Calculated properties

Formula & Symmetry & System & Method & Remark & Result \\
\hline
Sn$_{2}$PbBaO$_{6}$ & Amm2 & +1% isotropic strain within the (001) plane & GLLB-SC & - & hole mass (harmonic mean over directions) 1.484 m_e \\
ordered GeSe$_{0.5}$Te$_{0.5}$ & Pmn2$_{1}$ & -1.2% isotropic strain within the (010) plane & r²SCAN+rVV10 & doubtful: the gap is so narrow that the bands may be inverted & hole mass (harmonic mean over directions) 0.160 m_e \\
Ag$_{3}$P$_{11}$ & Cm & -4.5% isotropic strain within the (001) plane & PBEsol & - & hole mass (harmonic mean over directions) 0.291 m_e; energy relative to the unstrained cell 33.51 meV/atom; mean in-plane stress, positive in tension -6.199 GPa \\
Ga$_{4}$B$_{3}$Sb$_{7}$ & R3 & - & r2SCAN & - & hole mass (harmonic mean over directions) 0.127 m_e \\
chloranil (C$_{6}$Cl$_{4}$O$_{2}$) & - & - & r²SCAN+rVV10 & doubtful & hole mass (harmonic mean over directions) 2.455 m_e \\
Nb2O5 & C2/m & - & PBEsol & doubtful: a label or description may not fit the structure that was computed & hole mass (harmonic mean over directions) 1.169 m_e \\
HBr phase III & - & +2.4% isotropic strain within the (001) plane & PBEsol+D3(BJ) & - & hole mass (harmonic mean over directions) 1.354 m_e \\
SrZrTeO6 & P312 & - & PBEsol & - & hole mass (harmonic mean over directions) 5.494 m_e; shear modulus (Hill average) 41.96 GPa; Young's modulus (Hill average) 109.3 GPa; elastic constant C11 208.4 GPa; elastic constant C12 108.8 GPa \\